{"formula": "the reaction SiF4* → SiF3* + F* on Mo(321) precovered with 16.2 Si per nm²", "case": "1.11 nm² cell", "xc": "harmonic transition-state theory on optB88-vdW//rev-vdW-DF2", "remark": "the same calculation in rev-vdW-DF2 missed its lab check on clean surfaces' barriers; the surface itself rearranges", "log10 of the reverse rate constant in s⁻¹ at 300 °C, per site at unit coverages": -0.5}
{"formula": "the reaction Ru(EtCp)(dmpd)* + O* → Ru(CH3C(CH)CHC(CH2)CH3)(EtCp)* + OH* on Ru(10-15)", "case": "dmpd: 2,4-dimethylpentadienyl", "xc": "harmonic transition-state theory on r2SCAN+rVV10//rev-vdW-DF2", "remark": "the same calculation in rev-vdW-DF2 missed its lab check on barriers", "log10 of the reverse rate constant in s⁻¹ at 300 °C, per site at unit coverages": 1.9}